| compound | space group | method | result |
|---|---|---|---|
| Al5Ga4Cs3 | I-4m2 | r²SCAN | shortest Ga–Ga distance 2.46 Å; nearest-neighbour Ga–Al distance 2.63 Å; nearest-neighbour Cs–Al distance 3.70 Å; shortest Cs–Cs distance 3.77 Å |
| Pr4Si2O7Se3 | I4_1/amd | r²SCAN | elastic modulus c11 195 GPa; elastic modulus c12 74.3 GPa; elastic modulus c13 67.7 GPa; elastic modulus c33 189 GPa; elastic modulus c44 38.7 GPa; elastic modulus c66 57.4 GPa |
| Au2Se | Pn-3m | r2SCAN+rVV10 | rigidity modulus 0.9 GPa; modulus of elasticity in tension 2.8 GPa; Poisson ratio 0.49; density 9.43 g/cc; bulk modulus B 68.6 GPa; universal anisotropy index (5G_V/G_R + K_V/K_R − 6) 0.08 |
| GaScCa | P4/nmm | r²SCAN | density of states at the Fermi level 0.14 per eV per atom |
| t-lithium iron dioxide | Pna2_1 | r2SCAN+U | 3d-projected electron count per Fe site in the occupied bands 5.7; centroid of the occupied Fe 3d PDOS (E_VBM = 0) -4.66 eV; 2p-projected electron count per O site in the occupied bands 5.2; centroid of the occupied O 2p PDOS (E_VBM = 0) -2.13 eV |
| InIr2La2 | P4/mbm | r²SCAN | plasma energy 3.05 eV; square root of the mean-square Fermi velocity 4.42 ×10⁵ m/s; ρ·λ 24.4 ×10⁻¹⁶ Ω m²; smallest principal plasma frequency 2.66 eV; ħω_p (max) 3.72 eV; ρ × λ (best axis) 16.7 ×10⁻¹⁶ Ω m² |
| GaAgBa | C2/m | r²SCAN | V_zz(Ba) 2.42 ×10²¹ V/m²; asymmetry parameter η of the Ba EFG tensor 0.08; magnitude of the Ba quadrupole coupling constant 13.8 MHz; highest-frequency Ba NQR line 6.92 MHz; V_zz(Ag) 12.6 ×10²¹ V/m²; asymmetry parameter η of the Ag EFG tensor 0.62 |
| ScBi3O6 | R-3 | r²SCAN | m_e* 1.10 mₑ |